{"formula": "mackinawite (FeS)", "xc": "LDA", "average DOS within approximately ±0.2 eV of the Fermi level [states/eV per atom]": 0.530, "mean Fermi velocity ⟨vF⟩ [10⁵ m/s]": 3.129}